First-principles data

Np4S3O [Pm-3m]
functional: DFT-PBEsol
remark: doubtful: the cell and its end members may not have kept one structure
ΔE_mix vs. Fm-3m NpS and Fm-3m NpO: 139.9 meV/atom